First-principles data

BaCuScTe₃ (barium copper scandium telluride) in P2₁/m by r2SCAN+rVV10 => elastic constant (C46) -1.0 GPa
Ca3Ir4Ga4 in I-43m by r²SCAN => elastic constant (C11) 176 GPa, elastic constant (C12) 89.7 GPa, elastic constant (C44) 43.9 GPa
SrCaAgZn in Amm2 by r²SCAN => elastic constant (C44) 15.0 GPa, elastic constant (C55) 17.3 GPa, elastic constant (C66) 16.7 GPa
CaLaCuGe₃ (calcium lanthanum copper germanide) in Fmmm by r²SCAN => elastic constant (C11) 163 GPa, elastic constant (C12) 33.4 GPa, elastic constant (C13) 54.3 GPa, elastic constant (C22) 116 GPa, elastic constant (C23) 29.7 GPa, elastic constant (C33) 162 GPa
Hf₂Zr₂Pd intermetallic in C2/m by r²SCAN => elastic constant (C44) 47.8 GPa, elastic constant (C55) 34.0 GPa, elastic constant (C66) 54.8 GPa, elastic constant (C15) 27.1 GPa, elastic constant (C25) 0.0 GPa, elastic constant (C35) -21.3 GPa
SrNi₂In intermetallic in Pmma by r²SCAN => elastic constant (C11) 109 GPa, elastic constant (C12) 58.6 GPa, elastic constant (C13) 20.7 GPa, elastic constant (C22) 125 GPa, elastic constant (C23) 31.3 GPa, elastic constant (C33) 84.4 GPa
Ag₂BaSiTe₃Se in P1 by r2SCAN+rVV10 => elastic constant (C44) 14.2 GPa, elastic constant (C55) 12.7 GPa, elastic constant (C66) 15.9 GPa, elastic constant (C14) -3.7 GPa, elastic constant (C15) 8.3 GPa, elastic constant (C16) -6.2 GPa
ordered Mg₂.₅Zn₀.₅Au₂ in P4/mmm by r²SCAN => elastic constant (C11) 105 GPa, elastic constant (C12) 75.3 GPa, elastic constant (C13) 73.1 GPa, elastic constant (C33) 104 GPa, elastic constant (C44) 57.2 GPa, elastic constant (C66) 58.1 GPa
TmVO4 in I41/a by r²SCAN => elastic constant (C16) 30.8 GPa
KF·4H2O in P21/c by r2SCAN+rVV10 => elastic constant (C44) 6.3 GPa, elastic constant (C55) 5.4 GPa, elastic constant (C66) 4.0 GPa, elastic constant (C15) -1.5 GPa, elastic constant (C25) -0.2 GPa, elastic constant (C35) 0.2 GPa
BaSrAgSb (barium strontium silver antimonide) in F4̄3m by r2SCAN+rVV10 => elastic constant (C11) 69.1 GPa, elastic constant (C12) 18.6 GPa, elastic constant (C44) 19.3 GPa
As₂OS₂ in P1̄ by r2SCAN+rVV10 => elastic constant (C24) 4.3 GPa, elastic constant (C25) 1.1 GPa, elastic constant (C26) -7.3 GPa, elastic constant (C34) 5.0 GPa, elastic constant (C35) 4.7 GPa, elastic constant (C36) -1.8 GPa
C12H18 in P-1 by r2SCAN+rVV10 => elastic constant (C11) 18.8 GPa, elastic constant (C12) 14.7 GPa, elastic constant (C13) 5.7 GPa, elastic constant (C22) 18.2 GPa, elastic constant (C23) 4.3 GPa, elastic constant (C33) 32.1 GPa
V-phase Ni₄Ti₄Si₇ by r²SCAN => elastic constant (C11) 343 GPa, elastic constant (C12) 120 GPa, elastic constant (C13) 96.3 GPa, elastic constant (C33) 350 GPa, elastic constant (C44) 102 GPa, elastic constant (C66) 115 GPa
Si₂C₂H₃Cl₅ in P1̄ by r2SCAN+rVV10 => elastic constant (C11) 20.2 GPa, elastic constant (C12) 4.4 GPa, elastic constant (C13) 3.7 GPa, elastic constant (C22) 18.8 GPa, elastic constant (C23) 9.6 GPa, elastic constant (C33) 22.1 GPa
VSb₂ (vanadium antimonide) in C2/m by r²SCAN => elastic constant (C44) 93.3 GPa, elastic constant (C55) 66.4 GPa, elastic constant (C66) 61.5 GPa, elastic constant (C15) 5.4 GPa, elastic constant (C25) 14.4 GPa, elastic constant (C35) -14.1 GPa